1. amorphous InGaZnO$_4$ (a-InGaZnO$_4$), Zn atom (bonded to 4 O; 3.57 Å from the defect) at interstitial H (charge -1; as H on metal; nearest metals In at 1.8 Å, In at 2.0 Å, Ga at 3.0 Å, Ga at 3.0 Å and In at 3.1 Å): DFT-r2SCAN (remark: such values missed their lab check; a learned potential made the glass; usually not the lowest form at this charge; includes a lasting rearrangement of the glass) ⁶⁷Zn quadrupole coupling constant (C_Q) 16.0 MHz, asymmetry η$_Q$ of the quadrupole coupling tensor 0.30
2. a-InGaZnO (In:Ga:Zn = 1:2:1), Zn atom (bonded to 5 O at 2.01 to 2.30 Å), defect-free quenched configuration #1: DFT-r2SCAN (remark: such values missed their lab check; a learned potential made the glass; the sign means little, as η is near 1) ⁶⁷Zn quadrupole coupling constant (C_Q) -19.2 MHz, asymmetry η$_Q$ of the quadrupole coupling tensor 0.98
3. amorphous ternary oxide containing gallium and zinc in a mole ratio of 1 to 5, Zn atom (bonded to 3 O; to 4 O without the defect; 3.64 Å from the defect) at interstitial H (charge -1; as a hydroxyl; nearest metals Zn at 2.4 Å, Zn at 2.4 Å, Zn at 2.6 Å, Zn at 2.6 Å and Zn at 3.3 Å): LAK on r²SCAN geometries (remark: such values missed their lab check; a learned potential made the glass; it may ionize in a larger cell; metals trap two of the electrons, and in HSE06 such forms are almost never as stable as charge +1; includes a lasting rearrangement of the glass) ⁶⁷Zn quadrupole coupling constant (C_Q) 20.3 MHz
4. a-InGaZnO (In:Ga:Zn = 1:1:4), Zn atom (bonded to 5 O at 1.97 to 2.20 Å), defect-free quenched configuration #1: LAK on r²SCAN geometries (remark: such values missed their lab check; a learned potential made the glass) ⁶⁷Zn quadrupole coupling constant (C_Q) 6.1 MHz
5. amorphous In-Zn oxide (In:Zn = 1:3), Zn atom (bonded to 4 O; to 5 O without the defect; 2.94 Å from the defect) at interstitial H (charge -1; as a hydroxyl; nearest metals In at 2.4 Å, Zn at 2.5 Å, Zn at 2.6 Å, Zn at 2.8 Å and Zn at 2.9 Å): HSE06 on r²SCAN geometries (remark: such values missed their lab check; a learned potential made the glass; it may ionize in a larger cell; metals trap two of the electrons, and in HSE06 such forms are almost never as stable as charge +1; includes a lasting rearrangement of the glass) ⁶⁷Zn quadrupole coupling constant (C_Q) -19.8 MHz
6. amorphous ternary oxide containing gallium and zinc in a mole ratio of 1 to 2, Zn atom (bonded to 4 O; 3.71 Å from the defect) at an O vacancy holding one H (charge +1; as H on metal; the missing O was bonded to 2 Ga and 2 Zn; nearest metals Ga at 1.7 Å, Zn at 2.5 Å, Zn at 2.7 Å, Zn at 3.4 Å and Ga at 3.6 Å): LAK on r²SCAN geometries (remark: such values missed their lab check; a learned potential made the glass; includes a lasting rearrangement of the glass) ⁶⁷Zn quadrupole coupling constant (C_Q) 19.2 MHz
7. amorphous In-Ga-Zn oxide (In:Ga:Zn = 1:1:2), Zn atom (bonded to 3 O and 1 H; to 4 O without the defect; 1.77 Å from the defect) at an O vacancy holding one H (charge +1; as H on metal; the missing O was bonded to 1 Ga and 2 Zn; nearest metals Ga at 1.8 Å, Zn at 2.0 Å, Zn at 2.5 Å, Zn at 3.5 Å and Zn at 3.7 Å): LAK on r²SCAN geometries (remark: such values missed their lab check; a learned potential made the glass) ⁶⁷Zn quadrupole coupling constant (C_Q) -24.8 MHz
8. a-InGaZnO (In:Ga:Zn = 4:2:3), Zn atom (bonded to 4 O; 3.13 Å from the defect) at an O vacancy (charge +2; the missing O was bonded to 2 In, 1 Ga and 1 Zn; nearest metals Zn at 2.0 Å, In at 2.2 Å, Ga at 2.3 Å, In at 2.6 Å and Zn at 3.1 Å): DFT-r2SCAN (remark: such values missed their lab check; a learned potential made the glass) ⁶⁷Zn quadrupole coupling constant (C_Q) -15.7 MHz, asymmetry η$_Q$ of the quadrupole coupling tensor 0.80